When a neutral vacancy on the lithium sublattice (13-fold site) in cubic Li15Si4 (space group I-43d, cubic) (38-atom cell, Li-rich) is calculated with PET-OMat-S (machine-learned potential), the defect formation energy is 1.15 eV.

When tetragonal InLiMgNi (space group I-4m2, tetragonal) is calculated with DFT-PBE, the computed Eg is 0.00 eV.